Computed values

Task: estimate the GAM result for MnNiSe3S (Cm) (remark: doubtful: it includes the strain energy of another functional's geometry).
Answer: energy relative to the composition-weighted average of MnNiS$_4$ and MnNiSe$_4$ in their C2/m forms -13.69 meV atom⁻¹